{"formula": "clean RuAl(110)", "case": "surface Ru atom (bonded to 6 Al and 4 Ru, and to N of the adsorbate; 0.2 Å above the adsorbate-free surface's top heavy atom) beside intact adsorbed HNEtMe, coverage 1.00 × 10¹⁴ cm⁻²", "xc": "PBEsol ΔSCF on r2SCAN+rVV10 geometries", "remark": "its lab check passed, but had no case like this", "Ru 3d5/2 chemical shift referenced to the substrate's own Ru 3d5/2 line [eV]": 0.20}